We ran r2SCAN+rVV10 on NbRuB in Pmma and found that its elastic shear modulus is 149 GPa and its modulus of elasticity is 383 GPa.
When MnFe3Al4 in P4/mmm is calculated with DFT (r2SCAN), the elastic shear modulus is 71 GPa and the modulus of elasticity is 181 GPa.
When Mg30CoVO32 in P4/mmm is calculated with r2SCAN+U, the elastic shear modulus is 131 GPa and the modulus of elasticity is 313 GPa.
We ran DFT (r2SCAN) on Y2Tc3Al in R-3m and found that its elastic shear modulus is 50 GPa and its modulus of elasticity is 135 GPa.
When BaCu9Ga4 in I4/mcm is calculated with DFT (r2SCAN), the elastic shear modulus is 37 GPa and the modulus of elasticity is 100 GPa.
We ran r2SCAN+rVV10 on Ni4Sb3Te5 in R3 and found that its elastic shear modulus is 50 GPa and its modulus of elasticity is 127 GPa.
When Mg3TeSe2 in P-3m1 is calculated with r2SCAN+rVV10, the elastic shear modulus is 42 GPa and the modulus of elasticity is 103 GPa.
We ran r2SCAN+rVV10 on Co3Pd5 in P4/mmm and found that its elastic shear modulus is 72 GPa and its modulus of elasticity is 193 GPa.
We ran r2SCAN+rVV10 on CuIn3Sb2Te2 in Cmm2 and found that its elastic shear modulus is 21 GPa and its modulus of elasticity is 54 GPa.
We ran r2SCAN+U+rVV10 on AlMoO3 in P21/m and found that its elastic shear modulus is 62 GPa and its modulus of elasticity is 159 GPa.
When Ti4CN in P21/c is calculated with DFT (r2SCAN), the elastic shear modulus is 128 GPa and the modulus of elasticity is 318 GPa.
We ran DFT (r2SCAN) on TaNi6Al in P63/mmc and found that its elastic shear modulus is 108 GPa and its modulus of elasticity is 280 GPa.